Computed values

aminated m-HfO₂(001) surface with bridging NH₂ and bridging OH coverages of 3.8 and 3.8 nm⁻², respectively, surface Hf atom (bonded to 5 O and N, and to P of the adsorbate; 1.3 Å below the adsorbate-free surface's top heavy atom) beside intact adsorbed PH3, adsorbed at an areal density of 0.95/nm² by PBEsol ΔSCF on r2SCAN+rVV10 geometries (remark: its lab check passed, but had no case like this; the surface is metastable, as it has a lower form; less sure for a transition metal in a compound) => ΔBE(Hf 4f7/2) vs. the substrate peak -0.21 eV